DFT results

Task: estimate the HSE06 on r2SCAN geometries result for an O atom (bonded to 1 In and 2 Ga; 2.83 Å from the defect) at an O vacancy holding one H (charge +1; as H on metal; the missing O was bonded to 1 Ga and 2 Zn; nearest metals Ga at 1.7 Å, Zn at 2.0 Å, Ga at 3.0 Å, Zn at 3.1 Å and Ga at 3.7 Å) in low-density a-InGaZnO4 (ρ = 5.53 g/cm³) (remark: such values missed their lab check; a learned potential made the glass).
Answer: ¹⁷O quadrupolar coupling constant C_Q 6.27 MHz